| Crystal | Symmetry | Functional | Result |
|---|---|---|---|
| La₂OBr₃ | C2/m | r2SCAN+rVV10 | effective mass of holes in the b direction 5.0 m0 |
| ScCrC₂ | P6₃/mmc | r²SCAN | C–C nearest-neighbor distance 1.53 Å; closest Cr–C contact distance 2.03 Å; closest Sc–C contact distance 2.40 Å |